* PdCuZnAl (P4mm, tetragonal), Li at the Zn position, substitution level 1/8: r2SCAN-L near-Fermi-level density of states (DOS, window half-width ≈ 0.4 eV) 0.278 states/eV per atom
* RbGaBiH (P3m1, trigonal), Se at the Bi position, substitution level 1/9: HSE06 calculated E_LUMO − E_HOMO 0.000 eV
* InGa₂Al₂Sb₅ (Cm, monoclinic): PBEsol electron effective mass 0.03 m0
* Cs₃AgAuI (C2/c, monoclinic): r2SCAN (remark: doubtful) directional harmonic mean hole mass ⟨1/mh*⟩⁻¹ 1.191 m0
* strontium dialuminate (C2/c, monoclinic), Se at the Al position (site 1 of 2), substitution level 1/8: SevenNet-0+D3(BJ) (machine-learned potential) energy of substitution 7.89 eV
* KAgF₆ (R3̄m, rhombohedral), (112̄0) surface, 3.8 Å thick film: HSEsol calculated Eg (direct) 3.777 eV
* MgLaInSiO₆ (I4̄, tetragonal): WC directional harmonic mean hole mass ⟨1/mh*⟩⁻¹ 3.220 m0
* Cu₃Nb₂O₈ (P1̄, triclinic), (001) surface, 17.3 Å thick film: HSE06 (remark: not the ground state) CBM depth below vacuum 5.66 eV